Calculated properties

amorphous Ga-Zn mixed oxide with a molar Ga-to-Zn ratio of 5:1, Ga atom (bonded to 4 O; 2.84 Å from the defect) at interstitial H (charge +1; as a hydroxyl; nearest metals Ga at 2.3 Å, Zn at 2.3 Å, Ga at 2.6 Å, Ga at 2.7 Å and Ga at 2.8 Å) by DFT-r2SCAN (remark: not checked against measurements; a learned potential made the glass; includes a lasting rearrangement of the glass; without the cell's charged background, about 0.2 eV higher per unit of positive charge; with the core hole its sign may differ) → initial-state Ga 1s core-level shift (CLS) from the mean Ga binding energy in the defect-free film -0.18 eV, Ga 1s binding energy shift in the initial-state approximation, relative to the same atom without the defect -0.16 eV
Si0.5Ge0.5(100)-(2×1), with one H on each dimer atom, etch step (*GeH)(*Si)2SiH + Cl2(g) → (*Si)2SiHCl + *GeHCl (Cl2 breaking the Si-Ge dimer bond), at the Si that starts bonded to H at 1.49, Si at 2.35, Si at 2.36 and Ge at 2.46 Å, whose 2.46 Å bond breaks, 1.22 nm² cell by HSE06-D3(BJ)//r2SCAN+rVV10 with a ωB97M-V cluster correction (remark: not checked against measurements; one random arrangement of the alloy; the molecule's second half may instead land elsewhere or escape) → E(product) − E(separated reactants) -3.31 eV
activated complex in the gas-phase protolytic reaction between SiH2Cl2 and CH3CH2OH that yields SiHCl2OCH2CH3 and H2, singlet path by ωB97X-D3(BJ) → breaking Si–H bond length 1.72 Å, Mayer bond index of the breaking Si···H bond 0.57, breaking H–O bond length 1.13 Å, Mayer bond index of the breaking H···O bond 0.50, Si-O distance (forming bond) 1.78 Å, Mayer bond order of the forming Si-O bond 0.78
4H-carborundum, Gd_C defect, 4H polytype, quasi-cubic (k) C site, charge +2, 1 unpaired electron, Gd relaxed off the site, no free-carrier scattering, 1e20 defects/cm³ by r2SCAN + T-matrix and Boltzmann transport (remark: this method missed its lab check on dopants that give free carriers; leaves out scattering by the defect's spin or reorientation) → average defect scattering rate of 2 THz phonons from mass contrast alone 2.8 ns⁻¹, average defect scattering rate of 3 THz phonons from mass contrast alone 28 ns⁻¹, average defect scattering rate of 4 THz phonons from mass contrast alone 350 ns⁻¹, average defect scattering rate of 6 THz phonons from mass contrast alone 190 ns⁻¹, average defect scattering rate of 8 THz phonons from mass contrast alone 68 ns⁻¹, average defect scattering rate of 12 THz phonons from mass contrast alone 79 ns⁻¹
HfO2 (amorphous) on WS2 (monolayer), O atom (bonded to 2 Hf at 1.97 to 1.98 Å with an angle of 102°; 0.0 Å from the defect's centre; 1.2 Å into the amorphous HfO2 from the interface) at an O dangling bond (backed by two Hf) (charge -1; 1.2 Å into the amorphous HfO2 from the interface) in a stack by PBEsol ΔSCF on HSE06+D3(BJ) geometries (remark: atoms' shifts narrowly missed their lab check; one small model of the interface) → XPS binding-energy shift of O 1s from the same atom's defect-free value -2.45 eV, O 1s core-level shift in the initial-state approximation, with respect to the same atom in the absence of the defect -1.66 eV, final-state contribution to the O 1s core-level shift relative to the same atom without the defect -0.79 eV
zinc blende ZnO doped with 4.17% Mn on the cation sites, stress-free, one quasi-random Zn46Mn2O48 cell by r2SCAN+rVV10 → Bader charge of Zn (average) 1.28 e, Bader charge of Mn (average) 1.42 e, Bader charge of O (average) -1.29 e
hafnium metal (Hf) in P63/mmc, diffusion of interstitial B, in the fastest direction, within the (001) plane, under 1 bar each of B2H6 and H2, as if the solution stayed dilute and no compound formed by r2SCAN + harmonic transition-state theory (remark: this method missed its lab check on diffusivities; beyond the dilute limit, so only a formal value) → common logarithm of the permeability coefficient in atoms per metre per second at 100 °C 9.0, common logarithm of the permeability coefficient in atoms per metre per second at 400 °C 17.6, common logarithm of the permeability coefficient in atoms per metre per second at 800 °C 21.7
monoclinic HfO2 in P21/c, Ca on Hf's site next to W on Hf's site, charge +1, spin 1/2, about C1 symmetry, nucleus: W with 7 O at 1.81 to 2.30 Å, part of the defect, 3.76 Å from the atom with the most spin by DFT-HSE06 (remark: transition-metal guests' couplings missed their lab check; this charge is never the stable one; the isotropic part lacks core polarization; in a test radical the isotropic part was over 25% off the all-electron value) → anisotropic ¹⁸³W hyperfine coupling constant b (A∥ = a + 2b) -0.06 MHz
gas-phase reaction of Pt(CH3)2(CO) with N2H4 giving the oxidative-addition product Pt(CH3)2(NH2)2(CO) by ωB97X-D3(BJ) (remark: spin-contaminated) → S(TS) − S(separated reactants) at 298 K and 1 bar on the singlet spin surface -172.0 J/(mol K), change in zero-point energy on going from the free reactants to the singlet transition state -3.2 kJ mol⁻¹
OH-terminated α-cristobalite SiO2(101) with 4.9 single Si-OH groups per nm², band of the bend of OH bonded to Si (mixed with the Si-O stretch of OH bonded to Si; motion of the slab's own bonds; 3 modes per cell) at the reacting site before the step O-H* + Si(nPr)(OMe)3 → O-Si(OMe)3* + C3H8, 1.6 nm² cell by DFT-PBEsol (remark: not checked against measurements; rough, from few k-points) → IR band intensity per simulation cell (sum over both field directions parallel to the surface) 320 km/mol
aqueous OH⁻ etching of the Si–Si bond in Si(NH2)3-SiH3, a cluster model of Si-rich nitride, 3 further explicit waters, etchant at 1 mol/L, associative path by ωB97M-V/C-PCM//B3LYP-D4 (remark: this method missed its lab check) → ΔG‡(25 °C, largest rise from reactants or any earlier minimum) 58.4 kJ mol⁻¹, log₁₀(k_TST/s⁻¹) per bond (25 °C, [etchant] = 1 M) 2.6
V_Si near the Si3N4/Si(111) interface, 0.7 Å into the Si from interface 1, at a site bonded to 1 N + 3 Si by DFT-HSE06 (remark: one site in one model; one charge is only metastable; a nearby site is lower; a lower state of another sort isn't counted; this method missed its lab check) → ε_vert(-2→-1) − EV(Si) 0.99 eV, structural relaxation energy after vertical charging, q = -2 to q = -1 0.32 eV, configuration coordinate displacement ΔQ for the -1/-2 transition 4.5 amu^½ Å
gaseous Ti(GeH3)(NMe2)3⁻, doublet, anion of: tris(dimethylamido)(germyl)titanium by ωB97X-D3(BJ) → d(Ti–Ge) 2.680 Å, shortest distance from the central titanium atom to a ligand nitrogen atom 1.955 Å, longest Ti(center)–N(ligand) distance 1.973 Å, narrowest Ge–Ti–N angle 108 °, widest Ge–Ti–N angle 109 °, smallest ∠(N–Ti–N) 109 °
rutile germanium oxide in P42/mnm, vanadium replacing Ge, net spin 1 μB at charge 0 and 2 μB at charge -1 by DFT-r2SCAN (remark: such energies were too low in their lab check) → vertical electron photoionization energy of the defect in charge state -1 1.11 eV, vertical emission energy for radiative capture of a hole by the defect in charge state -1 1.39 eV
amorphous 3:2:1 indium-gallium-zinc oxide, O atom (bonded to 2 In and 1 Ga; 3.06 Å from the defect) at interstitial H (charge -1; as H on metal; nearest metals In at 1.8 Å, Ga at 2.4 Å, Ga at 2.9 Å, In at 2.9 Å and Zn at 3.0 Å) by LAK on r2SCAN geometries (remark: such values missed their lab check; a learned potential made the glass; usually not the lowest form at this charge) → NQCC C_Q for ¹⁷O 4.40 MHz
non-polar orthorhombic HfO2 (space group Pbcn) co-doped with 9.38 cat.% Sc and 9.38 cat.% V, stress-free, one quasi-random Hf26Sc3V3O64 cell by HSE06 on r2SCAN+rVV10 geometries (remark: not checked against measurements) → calculated band gap (counting any defect levels) 3.59 eV
a regular Ge-Ge bond near the interface of GeO2 on Ge(001) (model 2), 0.0 Å into the Ge from interface 1, at a site bonded to 3 Ge + 1 O by DFT-HSE06 (remark: one site in one model) → net spin polarization N↑ − N↓ in charge state 0 0.00 Bohr magnetons, shortest distance across the site, Ge-Ge (charge state 0) 2.54 Å
diamond-cubic Ge in Fd-3m, Sn on Ge's site next to interstitial H, at the measured lattice, charge 0, spin 1/2, about C3v symmetry, nucleus: Ge with 4 Ge at 2.44 to 2.45 Å and 1 H at 2.77 Å, 3.97 Å from the atom with the most spin, mean of 3 alike by DFT-HSE06 (remark: this charge is never the stable one; sensitive to the k-mesh) → integrated spin magnetization in the atom's Voronoi volume 0.046 electrons, spin-up minus spin-down s occupation in the atom's PAW sphere 0.007 electrons, net p-electron spin within the atom's projector augmented-wave sphere 0.025 electrons
amorphous In-Ga-Zn oxide (In:Ga:Zn = 2:2:1), O atom (neighbours Zn at 1.93 Å (which has 5 O), In at 2.13 Å (5 O), In at 2.23 Å (6 O), In at 2.61 Å (6 O)), defect-free, quenched sample 8, 1 eV broadening, energy scale calibrated to ZnO's measured peak by LAK with a full core hole on r2SCAN geometries (remark: such values missed their lab check; a learned potential made the glass) → photon energy at which the O K-edge absorption cross section first reaches 0.25 Mb 531.18 eV, normalized first moment of the O K-edge XAS spectrum over 528–548 eV 538.44 eV, photon energy of the 1st of 5 absorption maxima at the oxygen K edge 532.5 eV, energy of the 2nd of 5 peaks in the O K-edge XANES 534.2 eV, O K-edge absorption peak energy (3rd of 5 peaks) 538.0 eV, 4th peak energy in O K-XANES (of 5 peaks) 543.2 eV
gas-phase dissociative ionization e⁻ + PdCp(NH2) → Pd(NH2) + Cp⁺ + 2 e⁻ by CCSD(T)//ωB97X-D3(BJ) (remark: not checked against measurements; some of this molecule's thresholds have a large triples correction) → 0 K thermochemical threshold energy 11.00 eV
MFM capacitor at V = 0 (film: Pca21 Hf0.5Zr0.5O2 (001), both electrodes: TiN (111) with N termination), 8 cation planes thick, ordered alloy, rock-salt TiN strained to fit the film, abrupt single-domain model, polarization counted from cubic fluorite, with 1 O removed for each outermost cation at its top interface, polarized away from the top interface by r2SCAN+rVV10 (remark: the same calculation in HSE06 missed its lab check) → electron Schottky barrier height with polarization pointing away from the interface 2.25 eV, electron Schottky barrier height with polarization pointing toward the interface 4.40 eV, hole injection barrier at the electrode from which the polarization points away 2.45 eV, Φp (P pointing toward the interface) 0.30 eV
NO on P's site in free-standing monolayer phosphorene by DFT-HSE06 → stable charge state at midgap Fermi level 0.00 e, one and only stable charge state 0.00 e
(2×1)-reconstructed Si(100) surface with one Si–OH and one Si–H per dimer, all Si–OH on the same side of the row, Ga atom (in C2H6Ga; bonded to 2 C, and to 2 O of the surface) of the adsorbed product of the step O-H* + GaMe3 → O-GaMe2* + CH4, coverage 0.85 per nm² by r2SCAN+rVV10 (remark: the surface is metastable, as it has a lower form; the product may have lower forms) → min. Ga-C bond distance 1.94 Å, longest Ga-C bond distance 1.95 Å, shortest Ga–O bond length to the surface 1.86 Å, longest Ga–O bond length to the surface 2.25 Å, z − z(top heavy atom of the adsorbate-free surface) 1.2 Å
amorphous In-Ga-Zn oxide (In:Ga:Zn = 1:2:1), 11 O atoms (those within 4 Å of the defect) at an O vacancy (charge 0; the missing O was bonded to 1 In and 2 Ga; nearest metals Ga at 1.6 Å, In at 1.9 Å, Ga at 2.4 Å, Zn at 2.8 Å and In at 3.6 Å) by DFT-r2SCAN (remark: not checked against measurements; a learned potential made the glass) → average initial-state O 1s BE shift vs. the same atoms in the defect-free cell 0.02 eV
the aqueous cleavage of the Ti-N bond of Ti(OH)3-NH2 (a cluster model of the oxidised surface of a nitride of Ti) by HO2⁻ (keeping its O-O bond), 3 further explicit waters, etchant at 1 mol/L, a path on which the metal first binds the new group by LC-ωPBE-D3(BJ)/SMD//B3LYP-D4 (remark: this method missed its lab check; the change with temperature is unreliable; the metal has fewer neighbors than in many solids, so may react far more easily than its film; the metal may hold too few waters; ωB97M-V's barriers on metals are below measured ones) → log₁₀(k_TST/s⁻¹) per bond (80 °C, [etchant] = 1 M) 9.3
a-Al2O3/a-InGaZnO4 stack, O atom (bonded to 3 Al at 1.77 to 1.98 Å; 2.1 Å from the defect's centre; 4.7 Å into the amorphous Al2O3 from the interface) at an O vacancy (charge +2; 4.3 Å into the amorphous Al2O3 from the interface) in a stack by DFT-HSE06 (remark: one small model of the interface; includes a wider rearrangement of the stack) → ground-state IAO charge of O -0.89 e
gas-phase ligand exchange via proton transfer YCl3 + CH3CH(CH3)OH → Y(CH3CH(CH3)O)Cl2 + HCl by collision-limit rate theory on CCSD(T)//ωB97X-D3(BJ) (remark: the same calculation in ωB97M-V missed its lab check on rates; no saddle was found, and the real rate may be far lower; the pair may be trapped as a complex) → log10 of an upper bound on the high-pressure-limit rate coefficient in cm³ molecule⁻¹ s⁻¹ at 100 °C -13.1, log10 of an upper bound on the high-pressure-limit rate coefficient in cm³ molecule⁻¹ s⁻¹ at 200 °C -12.5, log10 of an upper bound on the high-pressure-limit rate coefficient in cm³ molecule⁻¹ s⁻¹ at 300 °C -12.1, log10 of an upper bound on the high-pressure-limit rate coefficient in cm³ molecule⁻¹ s⁻¹ at 400 °C -11.8
amorphous Ga-Zn mixed oxide with a molar Ga-to-Zn ratio of 2:1, Ga atom (bonded to 4 O; 3.75 Å from the defect) at an O vacancy with one H 2.2 Å away (charge -1; as H on metal; the missing O was bonded to 2 Ga and 1 Zn; the metals nearest to the vacant site are Ga at 1.2 Å, Zn at 1.9 Å, Ga at 2.4 Å, Ga at 2.7 Å and Zn at 3.1 Å) by DFT-r2SCAN (remark: such values missed their lab check; a learned potential made the glass; metals trap two of the electrons) → C_Q(⁷¹Ga) 10.3 MHz, η (EFG) 0.86
fluorinated rutile SnO2 (110) facet with 9.3 × 10¹⁴ F atoms/cm², reaction Sn* + 4 F* + 2 iPrOH(g) → Sn vacancy + SnF2(OiPr)2(g) + 2 HF(g) at a top Sn atom (originally bonded to 5 O and 1 F), 1.29 nm² cell by ωB97M-V//r2SCAN+rVV10 (remark: r2SCAN+rVV10 missed its lab check on which materials etch; sensitive to the slab's thickness) → overall reaction energy per removed atom 6.30 eV
C in Fd-3m, interstitial F, charge -1 by DFT-r2SCAN (remark: rough, as an atom is too loosely held to be harmonic) → F self-force constant along the softest principal axis 4.8 eV/Å², intermediate principal value of the onsite force-constant tensor Φii of the fluorine atom 4.8 eV/Å², on-site IFC of F (stiffest axis) 83.9 eV/Å²
an In dangling bond (backed by two P and one O) near the interface of Al2O3 on In-terminated InP(001), 0.4 Å into the InP from interface 2, the lower cation-terminated (001) face of InP against Al2O3, total charge 0, reaction: In• + NH3 → In-NH2 + H by DFT-HSE06 (remark: one path at one site in one model; the released atom ends up bonded, not free; not checked against measurements) → barrier height for the reverse reaction 0.83 eV
SiH3N(CH3)2 on Si-terminated TaSi2(10-12) with 7.9 preadsorbed CH3 per nm², 1.53 nm² cell by rev-vdW-DF2 (remark: the surface itself rearranges; an adsorbed state may be short-lived; it may split as it lands; the layer has a lower arrangement that the search missed) → total net Bader charge summed over the adsorbate atoms 0.01 e, adsorption-induced work function change -0.14 eV, highest adsorbate normal-mode frequency (harmonic approximation) 2998 1/cm